Calculated properties

Mg₂In₂O₃Te₂ [P-3m1, No. 164]
functional: rev-vdW-DF2
formation energy: -1.4 eV per atom

WCo₅ [Cmmm, No. 65], +1.2% biaxial strain in the (001) plane
functional: PBEsol
density of electronic states g(E) within roughly 0.2 eV on either side of the Fermi level: 1.255 states/eV per atom
spin polarization P close to the Fermi level: -28.66 %
largest atomic spin magnetic moment: 1.103 μB
strain energy Es: 2.866 meV per atom
average in-plane normal stress (+ tensile, − compressive): 3.493 GPa